Computed values

Y2CoSi2 (yttrium cobalt silicide) (space group C2/m), (010)-oriented surface, 4.1 Å thick; SevenNet-0 (machine-learned potential); E_surf: 1.42 J/m^2
(010)-oriented InBi2O4F surface (space group C2/m), 3.4 Å thick; DFT (r2SCAN); E_surf: 0.58 J/m^2
(010)-oriented Ca2N2S surface (space group C2/c), 5.8 Å thick; DFT (LDA) (remark: doubtful: it includes the strain energy of another functional's geometry); E_surf: 0.88 J/m^2
(001)-oriented intermetallic TiAu2Zn2 surface (space group Cmcm), 6.5 Å thick; PET-MAD-S 1.6 (machine-learned potential); E_surf: 1.40 J/m^2
Ca3Ga2Ge4 (calcium gallium germanide) (space group C2/m), (010)-oriented surface, 6.1 Å thick; PET-MAD-S 1.6 (machine-learned potential); E_surf: 0.92 J/m^2
ZrCuSi2 (zirconium copper silicide) (space group P4/nmm), (100)-oriented surface, 5.5 Å thick; DFT (PBEsol); E_surf: 2.14 J/m^2
(111)-oriented vacancy-ordered double perovskite ZrRb2Cl6 surface, 17.5 Å thick; DFT (PBEsol); E_surf: 0.06 J/m^2
Ca2LaN2 (calcium lanthanum nitride) (space group R-3m), (11-20)-oriented surface, 7.4 Å thick; DFT (PBEsol); E_surf: 0.80 J/m^2
(100)-oriented ordered In0.5Ga0.5As surface (space group P-4m2), 10.4 Å thick; r²SCAN+D3(BJ)-ATM; E_surf: 0.73 J/m^2
La2AsSe (space group P4/mmm), (110) surface, 12.1 Å film; r²SCAN+SOC (remark: doubtful: it includes the strain energy of another functional's geometry); E_surf: 0.59 J/m^2
La2SnO5 (lanthanum tin oxide) (space group Pbam), (100)-oriented surface, 9.8 Å thick; PBEsol+D3; E_surf: 1.22 J/m^2
Hf3Ir3GaGe2 (hafnium iridium gallium germanide) (space group P-62m), (10-10)-oriented surface, 16.9 Å thick; PET-OMAD-S (machine-learned potential); E_surf: 2.41 J/m^2
La3GaO (lanthanum gallium oxide) (space group P4/mmm), (110)-oriented surface, 5.3 Å thick; hybrid DFT (HSE06) (remark: doubtful: it includes the strain energy of another functional's geometry); E_surf: 0.64 J/m^2
Y4HfN5 (yttrium hafnium nitride) (space group I4/m), (110)-oriented surface, 10.7 Å thick; HSE12s (remark: doubtful: it includes the strain energy of another functional's geometry); E_surf: 1.86 J/m^2
(101)-oriented intermetallic Ti4IrRh surface (space group P4/mmm), 5.8 Å thick; optB88-vdW (remark: doubtful: it includes the strain energy of another functional's geometry); E_surf: 2.65 J/m^2
(110)-oriented intermetallic Ag3CuAl3 surface (space group I4mm), 6.3 Å thick; hybrid DFT (HSE06) (remark: doubtful: it includes the strain energy of another functional's geometry); E_surf: 0.93 J/m^2
(010)-oriented Au2BaGeTe4 surface (space group I222), 7.9 Å thick; optPBE-vdW (remark: doubtful: it includes the strain energy of another functional's geometry); E_surf: 0.24 J/m^2
(11-20)-oriented MnLaSbO6 surface (space group P312), 7.7 Å thick; vdW-DF-cx (remark: doubtful: it includes the strain energy of another functional's geometry); E_surf: 1.53 J/m^2
(110)-oriented intermetallic Sr4RhAg surface (space group C2/c), 14.3 Å thick; optB88-vdW (remark: doubtful: it includes the strain energy of another functional's geometry); E_surf: 0.64 J/m^2
LaO2 (lanthanum oxide) (space group Amm2), (010)-oriented surface, 3.7 Å thick; MACE-MPA-0 (machine-learned potential); E_surf: 0.69 J/m^2
Ti3MoIr (space group Cmcm), (001) surface, 8.8 Å film; MS0 (remark: doubtful: it includes the strain energy of another functional's geometry); E_surf: 2.43 J/m^2
(11-20)-oriented ordered Hf1.5Zr0.5CN surface (space group R3m), 4.8 Å thick; vdW-DF-cx (remark: doubtful: it includes the strain energy of another functional's geometry); E_surf: 3.80 J/m^2
Zr6PdTe2 (zirconium palladium telluride) (space group P-62m), (10-10)-oriented surface, 20.0 Å thick; HISS (remark: doubtful: it includes the strain energy of another functional's geometry); E_surf: 1.48 J/m^2
NpCu2Ge2 (neptunium copper germanide) (space group I4/mmm), (100)-oriented surface, 6.0 Å thick; MACE-MPA-0 (machine-learned potential); E_surf: 1.33 J/m^2
(001)-oriented intermetallic MoAl2 surface (space group Cmcm), 5.5 Å thick; DFT (PBEsol); E_surf: 2.43 J/m^2
Fe5O8 (iron oxide) (space group C2/m), (100)-oriented surface, 14.3 Å thick; DFT (PBEsol); E_surf: 0.93 J/m^2
(100)-oriented intermetallic Ti2Ni2Ga surface (space group P4/mbm), 10.0 Å thick; DFT (PBEsol); E_surf: 2.44 J/m^2
(010)-oriented SnPb4S2Se3 surface (space group Cm), 8.5 Å thick; r²SCAN+rVV10+SOC (remark: doubtful: it includes the strain energy of another functional's geometry); E_surf: 0.36 J/m^2
(110)-oriented intermetallic ZnAl surface (space group P4/mmm), 9.9 Å thick; DFT (PBEsol); E_surf: 1.07 J/m^2
(100)-oriented intermetallic TaCoNi surface (space group I4mm), 4.7 Å thick; DFT (r2SCAN) (remark: doubtful: it includes the strain energy of another functional's geometry); E_surf: 3.05 J/m^2
(100)-oriented intermetallic Zr2AuAl2 surface (space group P4/mbm), 19.7 Å thick; DFT (r2SCAN); E_surf: 1.90 J/m^2
ZrPt7Ge2 (zirconium platinum germanide) (space group I4/mmm), (100)-oriented surface, 6.0 Å thick; DFT (r2SCAN); E_surf: 1.86 J/m^2